| Crystal | Symmetry | System | Theory | Strain energy per atom [meV atom⁻¹] | Average in-plane stress (tensile positive) [GPa] |
|---|---|---|---|---|---|
| CoNiSi4 | P4/mmm | +2% biaxial strain in the (001) plane, other dimensions held | PET-MAD-S 1.6 (machine-learned potential) | 10.65 | 6.492 |